ZrO2 in P42/nmc, Sc substituting for Zr, 1 in 8
functional: DFT (PBE)
remark: doubtful
net spin magnetisation per cell: 0.310 Bohr magnetons
maximum spin magnetic moment on a single atom: 0.024 Bohr magnetons

awaruite (Ni3Fe), (111) surface plane, film thickness 6.0 Å
functional: DFT (PBEsol)
specific surface energy: 2.38 J/m2

(010) Pt3Ge surface in C2/m, film thickness 11.7 Å
functional: DFT (PBE)
DOS near EF (about ±0.2 eV): 0.660 states/eV per atom

ScInN2, (110) thin film, roughly 9 Å in thickness, a {100} face of the cubic parent, outermost scandium substituted with aluminum
functional: DFT (PBE)
electron affinity χ: 4.07 eV